r2SCAN ΔSCF run on amorphous-phase InGaZnO4, In atom (neighbours O at 2.11, 2.16, 2.17, 2.19 and 2.30 Å; nearest metal Zn at 3.09 Å), defect-free quenched configuration #7 (remark: not checked against measurements; a learned potential made the glass) finished: In 3d core-level binding energy shift relative to the In average in the defect-free film = 0.58 eV
TASK run on oxygen vacancy with incorporated hydrogen near the interface between amorphous HfO2 and the amorphous InGaZnO4 beneath it, 1.0 Å into the a-InGaZnO4 from interface 1 (remark: one site in one model; one charge is only metastable; the passivant doesn't stay bonded at the defect; includes a wider rearrangement of the stack; the same calculation in HSE06 missed its lab check) finished: E(+3/+2) − E_V, with E_V of amorphous InGaZnO4 = 3.55 eV
transition-state theory on r2SCAN+rVV10 run on clean C54-TiSi2(001), tetrakis(dimethylamido)hafnium adsorbed on a full inhibitor layer of acetylacetone (enol) (bound by Hacac → C5H7O2* + H*; 2.6 per nm²), 1.57 nm² surface unit cell (remark: not checked against measurements; the slab has a lower form; with estimated vibrations) finished: lg(k_des/s⁻¹), molecular desorption, T = 150 °C = 11.8
r2SCAN run on zirconium nitride (ZrN) (space group Fm-3m, #225), Na_i finished: Bader charge on Na = 0.73 e, μ(Na) = 0.0 Bohr magnetons, Ω_rel = 16.2 Å^3, shortest sodium-nitrogen distance = 2.08 Å, shortest sodium-zirconium distance = 2.33 Å
LAK on r2SCAN geometries run on amorphous oxide with a metal composition of In:Ga:Zn = 5:1:3, In atom (bonded to 6 O at 2.07 to 2.54 Å), defect-free quenched configuration #4 (remark: such values missed their lab check, which had only other elements; a learned potential made the glass; the sign means little, as η is near 1) finished: C_Q (e²qQ/h) of ¹¹⁵In = 211 MHz
r2SCAN run on 3C-SiC (space group F-43m), interstitial N, neutral, 1 unpaired electron finished: d(N–C) to the closest C atom = 1.39 Å, spring constant for stretching between nitrogen and the closest carbon atom = 34.6 eV/Å², nearest-neighbor N–Si distance (2 Si atoms) = 1.70 Å, N–Si stretching force constant for the 2 nearest Si neighbors = 20.5 eV/Å²
transition-state theory on r2SCAN-D4//PBE0-D3(BJ) run on gas-phase reaction W(NtBu)2(NMe2)2 → W(NtBu)2H(NMe2) + MeN=CH2 (remark: not checked against measurements) finished: log10 k∞ (s⁻¹) at 200 °C = -10.3, log10 k∞ (s⁻¹) at 300 °C = -6.3, log10 k∞ (s⁻¹) at 400 °C = -3.5
RPBE ΔSCF on r2SCAN+rVV10 geometries run on bare Ru(0001), surface Ru atom (bonded to 9 Ru, and to Cl of the adsorbate; level with the adsorbate-free surface's top heavy atom; one of 9 alike) beside the adsorbed product of the step MoCl3* → MoCl2* + Cl* (earlier: MoCl5 dissociates at its bond to Cl, then the fragment gives Cl to the face), coverage 0.99 per nm² (remark: its lab check passed, but had no case like this; the product may have lower forms) finished: Ru 3d5/2 BE (vs. E_F, one-point calibration to experiment) = 279.75 eV, XPS chemical shift of Ru 3d5/2 from the substrate component = -0.25 eV
r2SCAN ΔSCF on r2SCAN+rVV10 geometries run on bare TiN(100), C atom (in CO; bonded to O, and to Ti of the surface) of the adsorbed product of the step Ru(dmbd)(CO)3 → Ru(dmbd)(CO)2* + CO* (dmbd = 2,3-dimethylbutadiene), coverage 0.86 per nm² (remark: not checked against measurements; the product may have lower forms) finished: C 1s core-level shift (work function of the adsorbate-free surface added) with respect to C bound to O and Ru in gaseous Ru(dmbd)(CO)3 = -4.45 eV, initial-state part of the C 1s shift (relative to C bonded to O and Ru in gaseous Ru(dmbd)(CO)3, after adding the adsorbate-free surface's work function) = -0.98 eV, final-state (screening) part of the C 1s shift (relative to C bonded to O and Ru in gaseous Ru(dmbd)(CO)3, after adding the adsorbate-free surface's work function) = -3.47 eV
r2SCAN + transition-state theory with r2SCAN vibrations run on Al5W (space group P6_322, #182), ideal stoichiometry (remark: this method missed its lab check on diffusion in compounds; a lower path may exist) finished: local Arrhenius slope −k_B ∂ln D/∂(1/T) at 300 °C for net-transport, non-tracer D of W along c = 5.34 eV, log10 D_W (cm²/s) at 100 °C, ∥ c, net transport, not tracer = -71.1, log10 D_W (cm²/s) at 300 °C, ∥ c, net transport, not tracer = -46.0, log10 D_W (cm²/s) at 400 °C, ∥ c, net transport, not tracer = -39.0, D_0 of W for net transport (not tracer), ∥ c = 10 cm²/s, c-axis diffusion activation volume of W for net transport, not tracer diffusion = 0.46 atomic volumes
optB88-vdW//rev-vdW-DF2 run on surface step CH3C(CH3)C(CH3)CH3(ads) → CH3C(CH2)C(CH3)CH3(ads) + H(ads) on CsCl-structured RuSi(110) with mixed Ru/Si termination (remark: the same calculation in rev-vdW-DF2 missed its lab check) finished: activation energy from the adsorbed reactant = 0.95 eV, saddle-point energy with respect to the gaseous reactant = 0.16 eV
r2SCAN run on amorphous oxide with a metal composition of In:Ga:Zn = 2:1:1, O atom (bonded to 2 In and 1 Ga; 2.64 Å from the defect) at an O vacancy holding one H (charge +1; as H on metal; the missing O was bonded to 2 Ga and 1 Zn; nearest metals Ga at 1.9 Å, Zn at 1.9 Å, Ga at 2.4 Å, Ga at 2.4 Å and Ga at 3.4 Å) (remark: not checked against measurements; a learned potential made the glass; without the cell's charged background, about 0.2 eV higher per unit of positive charge; with the core hole its sign may differ) finished: initial-state O 1s binding energy relative to the average for oxygen in the defect-free film = -0.22 eV, initial-state contribution to the O 1s binding energy shift, referenced to the same atom with no defect present = 0.41 eV
r2SCAN + spin-orbit coupling run on LuAuIn (space group P-62m, #189), r2SCAN lattice parameters and atomic positions finished: mean Fermi velocity v_F = 6.50 ×10⁵ m/s
r2SCAN+rVV10 run on vitreous Si3N4, reaction Si-N + H2 → Si-H + H-N of one molecule with one Si-N bond, prior to adsorption, one representative bond of length 1.75 Å between the Si to be attacked (bound to 4 N) and the leaving N (bound to 3 Si, at 113° and 123° to the bond) (remark: a learned potential made the glass) finished: Bader atomic charge Q of the attacked silicon centre = 3.08 e, leaving N Bader charge = -2.32 e
LAK on r2SCAN geometries run on amorphous Ga-Zn oxide (Ga:Zn = 5:1), Ga atom (bonded to 5 O at 1.86 to 2.07 Å), defect-free, quenched sample 2 (remark: such values missed their lab check; a learned potential made the glass) finished: ⁷¹Ga quadrupolar coupling constant C_Q = -17.5 MHz
ωB97M(2)//PBE0-D3(BJ) run on gas-phase reaction Zr(NEt2)4 + NH3 → Zr(NH2)(NEt2)3 + HNEt2 (remark: not checked against measurements; the barrier from the reactants' complex may be much higher) finished: single-step enthalpy barrier at 298 K from separated reactants = 20.6 kJ mol⁻¹
PBEsol on HSE06 geometries run on diamond cubic silicon (space group Fd-3m, #227), O_i-Au_Si, charge 0, spin 1/2, about Cs symmetry, nucleus: Si with 4 Si at 2.36 Å, 3.83 Å from the atom with the most spin, mean of 2 alike finished: Voronoi spin population of the atom = 0.033 electrons
r2SCAN run on amorphous oxide with a metal composition of In:Ga:Zn = 2:1:2, O atom (bonded to 1 In, 1 Ga and 1 Zn; 3.66 Å from the defect) at an O vacancy (charge +2; the missing O was bonded to 2 In and 2 Zn; nearest metals In at 2.4 Å, Zn at 2.7 Å, In at 2.8 Å, Zn at 3.2 Å and In at 3.6 Å) (remark: such values missed their lab check; a learned potential made the glass; includes a lasting rearrangement of the glass) finished: ¹⁷O quadrupole coupling C_Q (eQV_zz/h) = 3.89 MHz, asymmetry parameter η of the electric field gradient tensor = 0.21
r2SCAN+rVV10 run on a single Ir adatom on Ir(111) under 1.5% of biaxial compression (remark: not checked against measurements) finished: lowest hopping diffusion barrier = 0.298 eV
LAK ΔSCF on r2SCAN geometries run on amorphous In-Ga-Zn oxide (In:Ga:Zn = 1:3:6), defect-free, quenched sample 4 (remark: such values missed their lab check; a learned potential made the glass) finished: change in the site-averaged binding-energy spacing ΔE_B(O 1s − In 3d) on going from crystalline In2O3 to the sample = 0.35 eV, change in the average O 1s − Ga 2p binding energy difference relative to crystalline β-Ga2O3 = -0.18 eV, change in the site-averaged binding-energy spacing ΔE_B(O 1s − Zn 2p) on going from crystalline ZnO to the sample = -0.25 eV
r2SCAN run on N vacancy with added H near the interface of pseudomorphic Al0.25Ga0.75N on GaN(0001), 1.6 Å deep in GaN, interface 1, Ga-face (0001) GaN/Al0.25Ga0.75N (remark: one site in one model; a metastable level in HSE06; the passivant doesn't stay bonded at the defect; its depth differs with its charge; the same calculation in HSE06 missed its lab check) finished: (+2/+1) charge transition level above the VBM of GaN = 1.88 eV
HSE06-D3(BJ)//r2SCAN+rVV10 run on fluorinated α-Al2O3(0001), with 10.2 F per nm², reaction Al(acac)* + 2 F* → Al vacancy + AlF2(acac)(g) at a top Al atom (originally bonded to 3 F and 3 O), in a rebuilt form of the surface, 1.37 nm² cell (remark: not checked against measurements; the starting site has a lower form; the surface has many rebuilt forms, and lower ones may exist) finished: desorption energy (E_des) of the etch product = 5.05 eV
PBEsol (partly with r2SCAN force constants) + T-matrix and Boltzmann transport run on wurtzite aluminum nitride, Mn_i, charge state +1, free-carrier scattering neglected, defect concentration 1 × 10²⁰ cm⁻³, directionally averaged (remark: the same calculation in r2SCAN missed its lab check on dopants that give free carriers; the defect's scattering is probably a little low) finished: κ_lat at 300 K with defect-induced IFC changes alone (defect mass set to zero) = 216 W m-1 K-1
r2SCAN + spin-orbit coupling run on HgIn (space group R-3m, #166), r2SCAN lattice parameters and atomic positions finished: Sharvin conductance per unit area through the (0001) plane = 0.948 ×10¹⁵ S/m², Sharvin conductance per unit area through the (10-10) plane = 0.858 ×10¹⁵ S/m², Sharvin conductance per unit area through the (11-20) plane = 0.835 ×10¹⁵ S/m², Sharvin conductance per unit area through the (10-11) plane = 0.868 ×10¹⁵ S/m²
r2SCAN run on LaPt5 (space group P6/mmm), r2SCAN structure finished: resistivity–mean free path product for transport along a, constant-λ approximation = 14.6 ×10⁻¹⁶ Ω m², c-axis ρ₀λ figure of merit in the constant-mean-free-path approximation = 7.07 ×10⁻¹⁶ Ω m², ρλ (constant λ, from direction-averaged σ) = 10.8 ×10⁻¹⁶ Ω m²
optB88-vdW//rev-vdW-DF2 run on reaction WHCp2* → WH(Cp)* + (Cp)* on W(110) (remark: the same calculation in rev-vdW-DF2 missed its lab check) finished: activation energy from the adsorbed reactant = 0.15 eV
optB88-vdW//rev-vdW-DF2 run on MeCp adsorbed on Rh(111) (remark: the same calculation in rev-vdW-DF2 missed its lab check) finished: reaction energy of formation from gaseous CH4 and gaseous H2 = 4.13 eV
LDA on r2SCAN+rVV10 geometries run on shorted KNbO3 FeCAP (P4mm phase, (001) orientation) with SrO-terminated SrIrO3(001) on both sides, film: 17 cation layers, termination: NbO2, electrodes: SrIrO3 (cubic perovskite) strained to the film, model: abrupt single-domain (remark: the same calculation in r2SCAN+rVV10 missed its lab check; sensitive to the k-mesh; carriers spilled into the film in r2SCAN+rVV10, so barriers and fields reflect a pinned band edge, not the interface; includes any change in the interface's bonding) finished: Δφ_Bn on switching P from pointing toward the electrode to pointing away from it = 0.46 eV
PBEsol on HSE06 geometries run on Si2N2O/Si(001) interface, N dangling bond (backed by two Si) (charge -1; 4.5 Å into the amorphous Si2N2O from the interface; nearest its centre are N at 0.0 Å, Si at 1.6 Å and Si at 1.6 Å) in a stack (remark: atoms' shifts narrowly missed their lab check; one small model of the interface) finished: initial-state shift in the 1s binding energy of one oxygen atom caused by the defect centered 3.0 Å away = -0.54 eV, initial-state shift in the 2p binding energy of one silicon atom caused by the defect centered 3.2 Å away = -0.57 eV, initial-state shift in the 2p binding energy of one silicon atom caused by the defect centered 3.4 Å away = -0.55 eV
rev-vdW-DF2//r2SCAN+rVV10 run on hydroxylated (101) surface of α-cristobalite SiO2 with 4.9 single silanol groups nm⁻², etch step (*O)3Si(OH) + H2O(g) → (*O)2Si(OH)2 + *OH (H2O breaking the Si-O back bond), surface unit cell of 1.63 nm² (remark: not checked against measurements) finished: energy of adsorption before the reaction step (negative if bound) = -0.68 eV, energy of the product relative to the separated reactants = 0.44 eV, reaction energy from the separated reactants to the product, at the best site found = -0.06 eV
PBEsol on r2SCAN geometries run on zirconium diboride (ZrB2) (space group P6/mmm, #191), vacancy-assisted cobalt migration, substitutional on the Zr site, paired with V_Zr (remark: not checked against measurements; may not be converged with the cell's size) finished: binding energy of the solute–vacancy pair (positive values mean binding) = 0.09 eV
transition-state theory on rev-vdW-DF2//r2SCAN+rVV10 run on clean silicon (001) surface with a 2×1 reconstruction, reaction AsH3(g) → AsH2* + H* (dissociative adsorption; AsH2 goes to the Ga atom and H to the Si atom) at the two atoms of one dimer (bare Si and bare Ga), surface cell area 2.36 nm² (remark: r2SCAN+rVV10 missed its lab check on barriers; a lower path may exist; the adsorbed state is at another site) finished: log10 of the rate constant in s⁻¹ from the adsorbed state at 400 °C = 7.6, log10 of the rate constant in s⁻¹ from the adsorbed state at 600 °C = 8.8, log10 of the rate constant in s⁻¹ from the adsorbed state at 800 °C = 9.6, log10 of the rate constant in s⁻¹ from the adsorbed state at 1000 °C = 10.2